DFT results

Task: estimate the SevenNet-l3i5 (machine-learned potential) result for the Y3Ru2Au(110) surface [P4/mmm, no. 123] (t_film = 9.6 Å).
Answer: E_surf 0.90 J/m²

Q: What does MACE-MPA-0 (machine-learned potential) give for the CrCo5(010) surface [Amm2, no. 38] (t_film = 4.9 Å)?
A: The E_surf is 2.60 J/m².

Task: estimate the PET-OMAD-S (machine-learned potential) result for the Ti3Pd7(100) surface [C2/m, no. 12] (t_film = 20.6 Å).
Answer: E_surf 2.01 J/m²

Task: estimate the PBEsol result for the tetragonal PdF2(001) surface (t_film = 8.7 Å).
Answer: E_surf 0.62 J/m²